First-principles data

gas-phase proton-transfer ligand exchange between NiCl2 and HN(CH3)2 forming Ni(N(CH3)2)Cl + HCl
functional: PW6B95-D3(BJ)//ωB97X-D3(BJ)
remark: the same calculation in ωB97M-V missed its lab check on activation energies; the saddle lies below the separated products
activation enthalpy at 298 K relative to the separated reactants on the triplet surface: 45.8 kJ/mol

beta-gallium oxide in C2/m, No. 12, substitutional S impurity at the O site adjacent to an O vacancy, charge +1, spin 1/2, on the O site with 3 Ga at a mean 1.91 Å and the O site with 3 Ga at a mean 1.91 Å, about C1 symmetry, nucleus: O with 3 Ga at 1.84 to 1.95 Å, 1.86 Å from the atom with the most spin
functional: HSE06 hybrid DFT
remark: this charge is never the stable one
p-orbital spin population in the atom's PAW sphere: 0.052 electrons

H-decorated N dangling bond with two Si neighbours near the interface of Si3N4 on the polar surfaces of GaN, amorphous Si3N4 on GaN(000-1) (N face), interface no. 2, 4.6 Å from the interface into the Si3N4
functional: HSE06 hybrid DFT
remark: one site in one model; the defect moves or rebonds away from this site; a lower structure may be missing; a form with H as a separate proton is probably lower; not checked against measurements
E_bind(H) (relative to the isolated atom, εF at the VBM of GaN, positive if exothermic): 3.93 eV

HfZrO4 in Pc, Al on Hf's site next to La on Hf's site, polar orthorhombic phase, Hf and Zr in alternate (001) planes, charge -1, spin 1/2, about C1 symmetry, nucleus: Zr with 7 O at 2.06 to 2.29 Å, 3.55 Å from the atom with the most spin
functional: HSE06 hybrid DFT
remark: this charge is never the stable one
⁹¹Zr nuclear quadrupole coupling constant (NQCC): -27.7 MHz
ηQ: 0.60
∫(ρ↑ − ρ↓) dV over the atom's Voronoi cell: -0.002 electrons
s-projected spin magnetization within the atom's PAW sphere: -0.001 electrons
d-projected spin magnetization within the atom's PAW sphere: -0.002 electrons